At the DD-RSH-CAM level, Au_{P} (site 4 of 5) in BeP2 (#15) (1 in 32) shows a theoretical largest energy gap near the Fermi level of 1.321 eV and a theoretical E_LUMO − E_HOMO of 1.321 eV. At the GGA-PBEsol level, V_{Nb}^0 in Sr2LaNbN4 (#31) (32-atom cell) shows a net μ_spin per cell of 5 μB.